Computed values

| Crystal | Symmetry | Case | Theory | Remark | Result |
|---|---|---|---|---|---|
| Os | P63/mmc | free-standing 0.63 nm diameter [2-1-10] nanowire, 6 atoms per repeat, 300 K, current along the wire | RPBE on rescaled r2SCAN geometries | not checked against measurements | G_ball (ΔE_F = -0.2 eV) 6.52 G₀; G_ball (ΔE_F = -0.1 eV) 5.97 G₀; G_ball (ΔE_F = +0.1 eV) 5.55 G₀; G_ball (ΔE_F = +0.2 eV) 5.13 G₀ |
| Al | Fm-3m | free-standing 1.47 nm diameter [110] nanowire, 30 atoms per repeat, 300 K, current along the wire | PBEsol on rescaled r2SCAN geometries | not checked against measurements | G_ball (ΔE_F = -0.2 eV) 34.3 G₀; G_ball (ΔE_F = -0.1 eV) 26.2 G₀; G_ball (ΔE_F = +0.1 eV) 23.6 G₀; G_ball (ΔE_F = +0.2 eV) 26.0 G₀ |
| Ir-Al compound IrAl | Pm-3m | freestanding 1.33-nm-diameter nanowire oriented along the [111] direction, 54 atoms per unit cell, composition Al27Ir27, T = 300 K, transport along the wire axis | r2SCAN meta-GGA | not checked against measurements; magnetic here, unlike the bulk, perhaps spuriously; functionals differ widely on its moments; its moments gain little, and may vanish with more k-points; the k-mesh may miscount a channel | Sharvin conductance 6.98 G₀; Sharvin conductance per unit cross section G_Sh/A 0.387 ×10¹⁵ S/m²; ballistic conductance per area normalized to the bulk value 1.26; electrical conductivity normalized to the bulk value for the same constant relaxation time 0.442; G↑/(G↑ + G↓) in the ballistic limit (↑ = majority spin) 55 % |